DFT results

1. rhombohedral Pd2NiAu (10-10) (space group R-3m, No. 166), thickness t = 6.4 Å: r2SCAN meta-GGA work function Φ 4.91 eV
2. tetragonal V2MoAu (space group P4/nmm, No. 129): PET-OMat-S (machine-learned potential) lowest optical phonon frequency at Γ (imaginary shown as negative) 50.95 cm-1
3. cubic MnNi3S4 (space group P-43m, No. 215), N substituting for S, 1 in every 16 substituted: r2SCAN+rVV10+SOC N(E) within ~0.4 eV of E_F 0.569 states/eV per atom
4. trigonal Ti2Mo2AlC3 (space group P3m1, No. 156), N substituting for C (site 6 of 6), 16.7% N doping: r2SCAN-L N(E) within ~0.4 eV of E_F 0.475 states/eV per atom
5. orthorhombic ordered Rb0.5K0.5C (010) (space group Pnma, No. 62), thickness t = 11.4 Å: DFT (PBEsol) surface energy γ 0.26 J/m2
6. orthorhombic MnFe2Ga (010) (space group Immm, No. 71), thickness t = 6.0 Å: DFT (PBEsol) work function Φ 4.56 eV
7. ZrTa2AlC2 (space group P63/mmc), neutral Zr-on-Al antisite, 48-atom cell: HSE06 hybrid DFT (remark: doubtful: the average over energy may be far from the value at the Fermi level itself, and can even change the other way) N(E) within ~0.4 eV of E_F 0.253 states/eV per atom
8. monoclinic Nb5V (110) (space group C2/m, No. 12), thickness t = 12.2 Å: HISS+SOC calculated energy gap 0.00 eV
9. UCuSb2 (space group P4/nmm), (101) surface, 11.7 Å film: N12 (remark: doubtful: it includes the strain energy of another functional's geometry) surface energy γ 0.98 J/m2
10. trigonal Cd5ZnS3Se3 (space group P3m1, No. 156), neutral Cd vacancy (site 1 of 5), supercell of 36 atoms: r2SCAN meta-GGA (remark: doubtful: the moment doesn't fit the electron count, so bands are partly filled on this k-mesh) total magnetization of the cell 1.111 μB, largest local magnetic moment (spin contribution) 0.169 μB
11. cubic RhSbS (space group P2_13, No. 198), Cl substituting for S, 12.5% Cl doping: HSE06 hybrid DFT calculated largest gap near E_F 1.140 eV, calculated E_gap (HOMO-LUMO) 0.000 eV
12. orthorhombic Ta2W (110) (space group Cmcm, No. 63), thickness t = 9.4 Å: mBEEF work function Φ 3.73 eV
13. cubic NpSb (neptunium antimonide) (space group Fm-3m, No. 225), (001) slab, thickness t = 18.4 Å: SevenNet-0 (machine-learned potential) surface energy γ 0.60 J/m2
14. Sc2NO (space group C2/c), (001) surface, 11.1 Å film: BEEF-vdW N(E) within ~0.2 eV of E_F 0.348 states/eV per atom
15. tetragonal Y2Pt2Sn (space group P4/mbm, No. 127), Ni substituting for Pt, 1 in every 12 substituted: HSE06 hybrid DFT substitution energy E_sub 1.57 eV
16. tetragonal LaNi4In6 (001) (space group I-42m, No. 121), thickness t = 9.5 Å: HISS work function Φ 4.37 eV
17. NiAs-type barium oxide (10-10) (space group P6_3/mmc, No. 194), thickness t = 9.7 Å: DFT (PBEsol) calculated energy gap 1.01 eV [experiment: bulk BaO (rocksalt, Fm-3m): band gap 4.0 eV]
18. In4Ga2PAs5 (space group Pmm2), neutral As vacancy (site 5 of 5), 24-atom cell: HSE06 hybrid DFT (remark: doubtful) total magnetization of the cell 0.000 μB, largest local magnetic moment (spin contribution) 0.000 μB
19. cubic IrO2 (iridium oxide) (space group Pa-3, No. 205), N substituting for O, 1 in every 16 substituted: TM N(E) within ~0.4 eV of E_F 0.554 states/eV per atom
20. Zr5Si4 (space group P63/mcm), As substituting for Si (13-fold site), 1 in 16: GAM (remark: doubtful: it includes the strain energy of another functional's geometry) substitution energy E_sub 0.15 eV
21. orthorhombic RbBa2TaO5 (010) (space group Immm, No. 71), thickness t = 12.9 Å: r2SCAN meta-GGA IP 4.76 eV
22. orthorhombic ordered W0.5Mo0.5 (010) (space group Amm2, No. 38), thickness t = 6.7 Å: r2SCAN meta-GGA average nearest-neighbor distance ⟨d_NN⟩ 2.663 Å, slab thickness between the outermost nuclei 4.358 Å, smallest interatomic separation 2.646 Å
23. tetragonal PtCu4 (110) (space group I4/mmm, No. 139), thickness t = 7.7 Å: BEEF-vdW (remark: doubtful: it includes the strain energy of another functional's geometry) surface energy γ 1.49 J/m2
24. tetragonal Zr2Si2TeS (space group P4mm, No. 99): DFT (PBEsol) volume per atom 19.0 Å3/atom